First-principles data

Task: estimate the rVV10 result for Mo2S5Se3Sn2 (Cm).
Answer: calculated gap between filled and empty levels 0.164 eV

Q: What does HSE03+SOC give for TaPt2 intermetallic (I4/mmm)?
A: The calculated band gap is 0.00 eV.

Task: estimate the WC result for a magnesium atom occupying a titanium lattice site in cubic titanium trialuminide (1/8 substitution) (remark: doubtful: it includes the strain energy of another functional's geometry).
Answer: substitution energy 1.72 eV

Task: estimate the WC result for the (100) surface of LuAu3 (Pmmn) (7.4 Å film) (remark: doubtful: it includes the strain energy of another functional's geometry).
Answer: surface energy 1.41 J/m²

Q: What does PET-OMAD-S (machine-learned potential) give for Zn substituting for Au (next to 8 Au and 4 Nb) in NbAu3 (P4/mmm) (1 in 24)?
A: The substitution energy is -0.07 eV.

Task: estimate the PBEsol+DMFT result for the (100) surface of MgNi2P2 (I4/mmm) (7.6 Å film).
Answer: largest lasting moment of a d shell in the paramagnet 0.058 μB, largest instantaneous moment of a d shell 0.961 μB and mass enhancement of the quasiparticles 1.194

Task: estimate the DFT-PBEsol result for the (10-10) face of titanium cobalt sulfide (Ti6CoS2) (P-62m) (17.3 Å thick).
Answer: work function 3.67 eV

Q: What does r²SCAN+D3(BJ) give for a nanosheet of Ga4In2S3Te3 (Cm) (1 monolayer)?
A: The calculated smallest direct gap is 1.832 eV.

Q: What does HISS give for a neutral missing gallium atom (site 3 of 3) in La2Au3ZnGa4 intermetallic (P-4m2) (periodic cell with 30 atoms)?
A: The density of states within about 0.4 eV of the Fermi level is 0.396 states/eV per atom.

Task: estimate the DFT-r2SCAN result for Pt8In15Fe intermetallic (F-43m).
Answer: density of states within about 0.4 eV of the Fermi level 0.436 states/eV per atom, spin polarisation near the Fermi level -14.31 % and largest spin moment on one atom 3.440 μB

Task: estimate the DFT-HSE06 result for a neutral missing oxygen atom (next to 2 Ca, 2 Mg and 2 Zn) in calcium magnesium zinc oxide (CaMg6ZnO8) (P4/mmm) (periodic cell with 32 atoms).
Answer: calculated widest gap near the Fermi level 1.964 eV and calculated gap between filled and empty levels 1.758 eV

Task: estimate the DFT-HSE06 result for CdAl4P4Se (R3m).
Answer: calculated widest gap near the Fermi level 2.265 eV and calculated gap between filled and empty levels 2.265 eV

Q: What does DFT (LDA) give for a sheet of SiC (R3m) (2 layers)?
A: The hole mass (harmonic mean over directions) is 1.679 m_e.

Q: What does DFT-PBEsol give for Au8AgIn2 (Immm) (remark: without LO-TO splitting)?
A: The highest zone-center phonon frequency is 154 cm⁻¹.

Task: estimate the r²SCAN+rVV10 result for a neutral lithium interstitial defect in scandium gold oxide (ScAuO3) (Cmmm) (pure-element reservoirs, 30-atom supercell).
Answer: formation energy -2.10 eV

Q: What does SCAN+rVV10 give for a titanium atom occupying a scandium lattice site in CsCl-type CoSc (1/16 substitution) (remark: doubtful: the moment doesn't fit the electron count, so bands are partly filled on this k-mesh)?
A: The net spin moment of the cell is 6.788 μB and the largest spin moment on one atom is 1.147 μB.

Task: estimate the DFT-HSE06 result for ordered HgS0.5Se0.5(110) surface (I-42d) (6.4 Å thick).
Answer: calculated band gap 1.53 eV

Q: What does SOGGA give for an arsenic atom occupying a nickel lattice site in trirutile nickel tantalate (1/4 substitution)?
A: The net spin moment of the cell is 4.998 μB and the largest spin moment on one atom is 1.384 μB.

Task: estimate the DFT-HSE06 result for a (010) surface slab of Nb3Ru intermetallic (film thickness ~9 Å, {110}-oriented with respect to the parent cubic axes).
Answer: density of states within about 0.2 eV of the Fermi level 0.620 states/eV per atom

Q: What does DFT (LDA) give for the (100) face of FePt3 intermetallic (I4/mmm) (5.8 Å thick)?
A: The density of states within about 0.2 eV of the Fermi level is 1.294 states/eV per atom, the spin polarisation near the Fermi level is -36.98 % and the largest spin moment on one atom is 3.282 μB.

Q: What does r²SCAN+rVV10 give for Pb2Sn2Te3Se (Cm)?
A: The mean distance from Se to its 5 nearest neighbours is 3.127 Å and the mean distance from Te to its 5 nearest neighbours is 3.172 Å.

Q: What does DFT-PBEsol give for the (110) surface of Mn2As2O7 (C2/m) (5.2 Å film) (remark: not the ground state; doubtful: the result may have an error that comes from the set-up or the analysis)?
A: The largest spin moment on one atom is 4.173 μB.

Task: estimate the DFT-r2SCAN result for the (010) face of cesium barium cadmium oxide (Cs2BaCd2O4) (C2/m) (5.9 Å thick).
Answer: surface energy 0.47 J/m²

Task: estimate the DFT-r2SCAN result for the (100) surface of AuSnBi2 (Pmmn) (3.9 Å film).
Answer: mean distance to the nearest neighbour 2.831 Å, distance between the film's outermost nuclei 2.348 Å and shortest distance between two atoms 2.753 Å